DFT results

Within HSE06, Np4S3O (Pm-3m) (remark: doubtful: it includes the strain energy of another functional's geometry) is found to have an alloy formation enthalpy from the Fm-3m parent compounds NpS and NpO of 147.2 meV per atom.